First-principles data

compound & symmetry & case & method & result \\
\hline
Hg$_2$Cd$_2$SeTe$_3$ & P3m1 & SL with (m, n) = (2, 2) & r²SCAN & density 6.673 g/cm³; mean distance to the nearest neighbour 2.780 Å; lattice constant a 4.571 Å; lattice constant c 14.96 Å; mean distance from Cd to its 4 nearest neighbours 2.796 Å; mean distance from Hg to its 4 nearest neighbours 2.810 Å \\
ZnPt$_2$Ca$_2$ & Immm & - & PET-OMAD-S (machine-learned potential) & bulk modulus 86 GPa \\
CeGdNiZn3 & Pmm2 & 1 + 1 superlattice & GGA-PBEsol & mean distance from Ce to its 14 nearest neighbours 3.097 Å \\
RuNb$_5$Ge$_2$ & P-4m2 & - & r²SCAN & density of states within about 0.4 eV of the Fermi level 0.495 states/eV per atom \\
RhCoBaAs$_2$ & I-4m2 & - & OFR2 & density of states within about 0.4 eV of the Fermi level 0.778 states/eV per atom \\
HfZrSn2S8 & P2/m & 1 + 1 superlattice & DFT-LDA & volume 21.4 Å³ per atom \\
Ru$_3$Co$_3$Mo$_4$Nb$_2$ & Pmm2 & SL with (m, n) = (1, 1) & DFT-LDA & density of states within about 0.4 eV of the Fermi level 1.078 states/eV per atom \\
ordered Sn$_{0.5}$Ge$_{0.5}$O$_2$ & Cmmm & - & GGA-PBEsol & mean electron effective mass 0.18 electron masses \\
ordered Ta$_{0.5}$Nb$_{0.5}$S$_2$ & P-3m1 & SL with (m, n) = (2, 2) & HSE12s & calculated band gap 0.00 eV \\
In$_2$Ag$_3$Cu$_3$ & R-3m & SL with (m, n) = (1, 1) & r²SCAN & formation energy 0.06 eV per atom \\
BaPt2CuAgAu & Cccm & 1 + 1 superlattice & AM05 & density of states within about 0.4 eV of the Fermi level 0.401 states/eV per atom \\
Sc$_2$MgO & R-3m & - & MS-PBEl & calculated band gap 0.00 eV \\
AuNi$_2$YLa & Pmma & SL with (m, n) = (2, 2) & PET-OMat-S (machine-learned potential) & volume 20.5 Å³ per atom \\
Au2MnRhS4 & P2 & 1 + 1 superlattice & DFT-LDA & net magnetic moment 0.25 μB per atom \\
Pt$_2$CaSb$_2$ & P4/nmm & - & GGA-PBEsol & formation energy -0.70 eV per atom \\
VSe$_2$H & - & two-dimensional structure, bilayer, 0° twist, Se atop Se & rVV10 & electron affinity 4.57 eV \\